Simulation summary

Compound; Case; Functional; Remark; Zn 1s binding energy shift in the initial-state approximation, relative to the Zn mean in the pristine film [eV]; Initial-state chemical shift of the Zn 1s XPS binding energy from the same atom's defect-free value [eV]
InGaZnO4 (amorphous, quench rate = 3 K/ps); "Zn atom (bonded to 4 O; 2.82 Å from the defect) at an O vacancy (charge 0; the missing O was bonded to 1 In, 1 Ga and 2 Zn; nearest metals Ga at 1.7 Å, Zn at 1.7 Å, In at 2.6 Å, Zn at 2.8 Å and Ga at 3.7 Å)"; r²SCAN; "not checked against measurements; a learned potential made the glass; with the core hole its sign may differ"; 0.34; 0.66